[r2SCAN] interstitial oxygen impurity in an asymmetric Σ75 coincidence boundary of fcc rhodium, (3 -4 0)/(2 -11 10), 52.2°, site ranked 20 of 164 from the most stable by a learned potential, 0.92 solute atoms per nm² (remark: the solute changed the boundary's structure): minimum O-Rh distance = 2.00 Å, q_Bader(O solute) = -0.87 e, Voronoi atomic volume at the oxygen solute = 12.0 Å³